DFT (r2SCAN) predicts that Al2Pd3Sn3 in R-3m (lattice parameters set to Pd3In2Sn3 values) has a density of states within about 0.2 eV of the Fermi level of 0.362 states/eV per atom.
SCAN+rVV10 predicts that SrIr3In2 in P6/mmm has a density of states within about 0.2 eV of the Fermi level of 0.627 states/eV per atom.